Computed values

1. a-InGaZnO<sub>4</sub> obtained at a quenching rate of 3 K ps⁻¹, O atom (bonded to 1 Ga and 2 Zn; 3.91 Å from the defect) at an O vacancy (charge +2; the missing O was bonded to 1 In, 1 Ga and 1 Zn; nearest metals Zn at 2.3 Å, Zn at 2.8 Å, Ga at 3.0 Å, Ga at 3.0 Å and In at 3.2 Å): LAK on r²SCAN geometries (remark: such values missed their lab check; a learned potential made the glass) quadrupole coupling C_Q of ¹⁷O 3.78 MHz